Computed values

With r²SCAN, we obtain for Zr2Ta2Cu in I4/mmm a formation energy per atom of -0.01 eV per atom.
Calculations on tetragonal Al₄PAsSb₂ in #82 with LDA (remark: doubtful: it includes the strain energy of another functional's geometry) yield a formation energy per atom of -0.32 eV per atom.
Calculations on rhombohedral Nb₃ZrC₃ in #160 with HSE yield a formation energy per atom of -0.66 eV per atom.
With r2SCAN+SOC, we obtain for tetragonal InCu₂BSe₄ in #82 a formation energy per atom of -0.34 eV per atom.